First-principles data

## Ca-Pt-Au-Al compound Ca2PtAuAl4 (space group Amm2, orthorhombic)
r²SCAN results
Im ε_inter at ħω = 3 eV: 14
Im ε_inter at ħω = 5 eV: 4.8